Computed values

Crystal  Symmetry  System  Method  Remark  Result
Mg7In2Ga2  C2/m  Pb substituting for In, 1 in 6  r²SCAN  -  substitution energy 0.2 eV
Ti3MnFe2  P4/mmm  neutral Mn-on-Fe antisite, 24-atom cell, from the pure elements  SOGGA11  doubtful: it includes the strain energy of another functional's geometry  defect formation energy 0.4 eV
Ga<sub>6</sub>P<sub>2</sub>As<sub>3</sub>Sb  Pm  Pb atom occupying a Ga lattice site (next to 1 As and 3 P), 1 in 12  r²SCAN  -  substitution energy 1.8 eV
CsPH  P1  Ba atom occupying a Cs lattice site (10-fold site), 1 in 12  DFT-LDA  doubtful: it includes the strain energy of another functional's geometry  substitution energy 0.0 eV
ordered Ga<sub>0.2</sub>Al<sub>0.8</sub>As  I-4m2  (100) face, 6.0 Å film  GGA-PBEsol  -  electron affinity 5.1 eV
CaAuAl<sub>2</sub> intermetallic  Cmcm  (001) face, 14.0 Å film  GGA-PBEsol  -  density of states within about 0.2 eV of the Fermi level 0.577 states/eV per atom
TaV2Mn3  P4/mmm  neutral V vacancy, 24-atom cell  r2SCAN+rVV10  doubtful  density of states within about 0.4 eV of the Fermi level 0.555 states/eV per atom; spin polarisation near the Fermi level -10.96 %; net spin moment of the cell 6.375 μB; largest spin moment on one atom 2.499 μB
AuAg<sub>7</sub> intermetallic  Fm-3m  neutral Au vacancy, 32-atom cell  mBEEF  doubtful  density of states within about 0.4 eV of the Fermi level 0.253 states/eV per atom
zirconium lead oxide (Zr<sub>3</sub>PbO<sub>8</sub>)  I-42m  neutral Zr vacancy (4-fold site), 24-atom cell  r²SCAN  -  theoretical widest gap near the Fermi level 0.973 eV; theoretical gap between filled and empty levels 0.973 eV
zirconium tin sulfide (ZrSn<sub>2</sub>S<sub>6</sub>)  P-31m  atomically thin sheet, 2 layers  HISS+SOC  -  ionization potential 7.9 eV
ordered Ba<sub>4</sub>Si<sub>0.5</sub>Ge<sub>0.5</sub>Br<sub>4</sub>  P-1  -  HSE  -  energy of mixing from Ba4SiBr4 and Ba4GeBr4 in the C2/m structure -0.005 meV/atom
ordered Hg<sub>0.2</sub>Zn<sub>0.8</sub>S<sub>0.2</sub>Te<sub>0.8</sub>  R3m  -  GGA-PBEsol  -  bulk modulus 51 GPa
lead cadmium tin telluride (Pb<sub>2</sub>CdSnTe<sub>4</sub>)  P4mm  Cl atom occupying a Te lattice site (next to 1 Cd, 1 Pb and 4 Sn), 1 in 16  r²SCAN  -  density of states within about 0.4 eV of the Fermi level 0.131 states/eV per atom
super-Cmcm indium antimonide  -  Ru atom occupying an In lattice site (site 1 of 2), 1 in 12  GGA-PBEsol  doubtful  substitution energy 1.3 eV
NiGaSn intermetallic  F-43m  neutral Ni vacancy, 24-atom cell, from the pure elements  GGA-PBEsol  -  defect formation energy 1.1 eV
manganese cobalt selenide (MnCo<sub>2</sub>Se<sub>6</sub>)  C2/m  atomically thin sheet, 1 layer  MS-B86bl  -  theoretical band gap 0.0 eV